First-principles data

r²SCAN gives SnAlNaTeSe3 (space group P1, no. 1) a distance from Sn to its farthest first-shell neighbor of 2.749 Å.